DFT results

[GGA-PBEsol] SnZrTi2O8 [P422]: V/N = 10 Å³/atom
[SevenNet-l3i5 (machine-learned potential)] Ca6GeO2Si [P4/mmm, #123]: V/N = 21 Å³/atom
[GGA-PBEsol] Sc5Ag4Zn [P4/mmm], -1.5% uniaxial strain along [110]: D(E) averaged from about 0.2 eV below to about 0.2 eV above E_F = 0.868 states/eV per atom, tension-positive uniaxial stress = -1.283 GPa
[HSE] SiSn [F-43m, #216]: calculated E_g (direct) = 1.444 eV, direction-averaged hole mass m_h (harmonic mean) = 0.128 m_0
[HSE] RuS3Sr [Pnma, #62]: D(E) averaged from about 0.4 eV below to about 0.4 eV above E_F = 0.253 states/eV per atom, spin polarization near the Fermi level = -74.15 %, max. atomic spin moment m_s = 1.218 μ_B
[GGA-PBEsol] Au2GeLaSb [P4/nmm, #129]: lowest zone-center optical phonon frequency (negative if imaginary) = -48.48 cm-1
[r2SCAN+rVV10] Pb6SSeTe4 [Cm, #8], -1% isotropic strain within the (100) plane: calculated VBM–CBM gap = 0.7 eV
[HSE] ReSe4Sn [C2/m, #12]: D(E) averaged from about 0.2 eV below to about 0.2 eV above E_F = 0.241 states/eV per atom, spin polarization near the Fermi level = 39.65 %, max. atomic spin moment m_s = 2.080 μ_B